## Bi2Te2.267Se0.733 (R-3m), random mixed crystal
r2SCAN+rVV10 results
average nearest-neighbor distance d(Bi–Te): 3.14 Å
average nearest-neighbor distance d(Bi–Se): 3.01 Å

## Ni0.75Fe0.25Si (P213), random mixed crystal
r²SCAN results
⟨d_NN(Fe–Fe)⟩: 2.77 Å
average nearest-neighbor distance d(Fe–Ni): 2.75 Å
average nearest-neighbor distance d(Fe–Si): 2.35 Å
⟨d_NN(Ni–Ni)⟩: 2.72 Å
average nearest-neighbor distance d(Ni–Si): 2.39 Å

## ZnRh0.5Ga1.5O4 (Fd-3m), random mixed crystal
r²SCAN results
average nearest-neighbor distance d(Ga–O): 1.99 Å
average nearest-neighbor distance d(Rh–O): 2.04 Å

## Pb0.25Sn0.75O (P4/nmm), random alloy
r2SCAN+rVV10 results
average nearest-neighbor distance d(Pb–O): 2.35 Å
average nearest-neighbor distance d(Sn–O): 2.21 Å

## Cr0.062Mo0.938Te2 (P63/mmc), random mixed crystal
r2SCAN+rVV10 results
average nearest-neighbor distance d(Mo–Te): 2.72 Å
average nearest-neighbor distance d(Cr–Te): 2.68 Å

## Cu2HgSiSe3.583S0.417 (Pmn21), random mixed crystal
r²SCAN results
average nearest-neighbor distance d(Cu–Se): 2.42 Å
average nearest-neighbor distance d(Cu–S): 2.28 Å
average nearest-neighbor distance d(Hg–Se): 2.68 Å
average nearest-neighbor distance d(Hg–S): 2.66 Å
average nearest-neighbor distance d(Si–Se): 2.30 Å
average nearest-neighbor distance d(Si–S): 2.16 Å

## Mo0.067Ga0.933As (F-43m), random mixed crystal
r²SCAN results
average nearest-neighbor distance d(Ga–As): 2.46 Å
average nearest-neighbor distance d(Mo–As): 2.47 Å

## Pt3In0.25Mn0.75 (Pm-3m), random mixed crystal
r²SCAN results
average nearest-neighbor distance d(Pt–In): 2.82 Å
average nearest-neighbor distance d(Pt–Mn): 2.77 Å

## CuAlS0.75Te1.25 (I-42d), random mixed crystal
r2SCAN+rVV10 results
average nearest-neighbor distance d(Cu–Te): 2.57 Å
average nearest-neighbor distance d(Cu–S): 2.34 Å
average nearest-neighbor distance d(Al–Te): 2.60 Å
average nearest-neighbor distance d(Al–S): 2.31 Å

## GdAl0.75Ti0.25O3 (Pnma), random mixed crystal
r2SCAN+U results
average nearest-neighbor distance d(Ti–O): 2.02 Å
average nearest-neighbor distance d(Al–O): 1.92 Å

## Cd0.375Zn0.625GeP2 (I-42d), random alloy
r²SCAN results
average nearest-neighbor distance d(Cd–P): 2.52 Å
average nearest-neighbor distance d(Zn–P): 2.38 Å

## V0.125Ti0.875O2 (Pbca), random mixed crystal
r²SCAN results
average nearest-neighbor distance d(Ti–O): 1.96 Å
average nearest-neighbor distance d(V–O): 1.94 Å

## Ca1.125Sr1.875SiO (Pnma), random mixed crystal
r2SCAN+rVV10 results
average nearest-neighbor distance d(Sr–O): 2.52 Å
average nearest-neighbor distance d(Ca–O): 2.39 Å

## In1.5Ti0.5O3 (C2/c), random mixed crystal
r2SCAN+U results
average nearest-neighbor distance d(Ti–O): 2.09 Å
average nearest-neighbor distance d(In–O): 2.20 Å

## CdSi0.25Ge0.75P2 (I-42d), random mixed crystal
r²SCAN results
average nearest-neighbor distance d(Ge–P): 2.33 Å
average nearest-neighbor distance d(Si–P): 2.26 Å

## Cu1.875Ag1.125PS4 (Pmn21), random mixed crystal
r²SCAN results
average nearest-neighbor distance d(Ag–S): 2.52 Å
average nearest-neighbor distance d(Cu–S): 2.31 Å

## Ti0.5Zr0.5Si (Pnma), random mixed crystal
r²SCAN results
average nearest-neighbor distance d(Zr–Si): 2.74 Å
average nearest-neighbor distance d(Ti–Si): 2.68 Å

## Zn0.5Cr0.5Pt3 (Pm-3m), random mixed crystal
r²SCAN results
average nearest-neighbor distance d(Cr–Pt): 2.75 Å
average nearest-neighbor distance d(Zn–Pt): 2.76 Å

## YTa0.5Nb0.5O4 (C2/c), random mixed crystal
r²SCAN results
average nearest-neighbor distance d(Nb–O): 1.89 Å
average nearest-neighbor distance d(Ta–O): 1.90 Å

## Ta5Ge1.5Ga1.5 (I4/mcm), random mixed crystal
r²SCAN results
average nearest-neighbor distance d(Ta–Ge): 2.77 Å
average nearest-neighbor distance d(Ta–Ga): 2.78 Å
⟨d_NN(Ge–Ge)⟩: 2.62 Å
average nearest-neighbor distance d(Ge–Ga): 2.55 Å
⟨d_NN(Ga–Ga)⟩: 2.52 Å

## Nb3Te0.5Sb0.5 (Pm-3n), random alloy
r²SCAN results
average nearest-neighbor distance d(Nb–Te): 2.95 Å
average nearest-neighbor distance d(Nb–Sb): 2.95 Å

## Cu2SiSe1.875S1.125 (Cc), random mixed crystal
r²SCAN results
average nearest-neighbor distance d(Cu–Se): 2.41 Å
average nearest-neighbor distance d(Cu–S): 2.29 Å
average nearest-neighbor distance d(Si–Se): 2.31 Å
average nearest-neighbor distance d(Si–S): 2.19 Å

## Ni2.25Ag0.75Pt (Pm-3m), random alloy
r²SCAN results
⟨d_NN(Ni–Ni)⟩: 2.62 Å
average nearest-neighbor distance d(Ni–Ag): 2.69 Å
average nearest-neighbor distance d(Ni–Pt): 2.63 Å
⟨d_NN(Ag–Ag)⟩: 2.74 Å
average nearest-neighbor distance d(Ag–Pt): 2.72 Å

## YNi0.238Pd0.762Al (P-62m), random mixed crystal
r²SCAN results
average nearest-neighbor distance d(Y–Pd): 2.95 Å
average nearest-neighbor distance d(Y–Ni): 2.89 Å
average nearest-neighbor distance d(Pd–Al): 2.72 Å
average nearest-neighbor distance d(Ni–Al): 2.64 Å